Computed values

AgGa5Al4 in C2/m | DFT (r2SCAN) | reflectance (450 nm): 80 % | reflectance (550 nm): 80 % | reflectance (633 nm): 79 % | reflectance (650 nm): 79 %